Calculated properties

gaseous ScCl3(thf)⁻, doublet, anion of: trichloro(tetrahydrofuran)scandium | ωB97X-D3(BJ) | Hirshfeld charge on the Sc atom 0.16 e | least positive Hirshfeld charge on one Cl atom -0.42 e | most positive Hirshfeld charge on one Cl atom -0.40 e | Hirshfeld charge on the tetrahydrofuran ligand 0.08 e | Hirshfeld spin population on the Sc atom 0.88 | Hirshfeld spin population on each Cl atom 0.02
gaseous ScCp2(SiH3)⁻, doublet, anion of: bis(cyclopentadienyl)(silyl)scandium | ωB97X-D3(BJ) | Hirshfeld charge on the Sc atom 0.21 e | least positive Hirshfeld charge on one cyclopentadienyl ligand -0.38 e | most positive Hirshfeld charge on one cyclopentadienyl ligand -0.37 e | Hirshfeld charge on the silyl ligand -0.46 e | Hirshfeld spin population on the Sc atom 0.72 | Hirshfeld spin population on each cyclopentadienyl ligand 0.13
gaseous ScEt2(OH), name: diethyl(hydroxo)scandium | ωB97X-D3(BJ) | Hirshfeld charge on the Sc atom 0.60 e | Hirshfeld charge on each ethyl ligand -0.16 e | Hirshfeld charge on the hydroxo ligand -0.28 e
gaseous ScCl2(OSiMe3)⁻, doublet, anion of: dichloro(trimethylsiloxo)scandium | ωB97X-D3(BJ) | Hirshfeld charge on the Sc atom 0.26 e | Hirshfeld charge on each Cl atom -0.41 e | Hirshfeld charge on the trimethylsiloxo ligand -0.45 e | Hirshfeld spin population on the Sc atom 0.93 | Hirshfeld spin population on each Cl atom 0.02 | Hirshfeld spin population on the trimethylsiloxo ligand 0.03
gaseous ScH(OiPr)2⁻, doublet, anion of: hydridodiisopropoxoscandium | ωB97X-D3(BJ) | Hirshfeld charge on the Sc atom 0.08 e | Hirshfeld charge on the lone H on the central Sc -0.29 e | Hirshfeld charge on each isopropoxo ligand -0.39 e | Hirshfeld spin population on the Sc atom 0.92 | Hirshfeld spin population on the lone H on the central Sc 0.01 | Hirshfeld spin population on each isopropoxo ligand 0.04